A (021)-oriented surface of orthorhombic Cs2SrHgBi2 in Pmc2_1 was studied in r2SCAN (remark: perhaps lowered by a distortion), where its E_surf equals 0.26 J m⁻². Within r2SCAN+U, a (001)-oriented surface of monoclinic MnFe2O4 in Pm is found to have an E_surf of 1.18 J m⁻². The (111) surface of TiMnRuGa in F-43m was studied in r2SCAN+rVV10, where its E_surf equals 2.19 J m⁻². Within r2SCAN, a (110)-oriented surface of tetragonal Cs2HgSn in I-4c2 (remark: perhaps lowered by a distortion) is found to have an E_surf of 0.14 J m⁻². Within r2SCAN, a (001)-oriented surface of tetragonal La3MnPO3Te in P4/nmm is found to have an E_surf of 0.73 J m⁻². Within r2SCAN+rVV10, the (010) surface of In12P10S3 in Cmc21 is found to have an E_surf of 0.68 J m⁻². Within r2SCAN, a (201)-oriented surface of monoclinic As2Se3 in C2/m is found to have an E_surf of 0.08 J m⁻². Within r2SCAN, a (100)-oriented surface of tetragonal Ti4MnIn2Al in P4/mmm is found to have an E_surf of 1.52 J m⁻².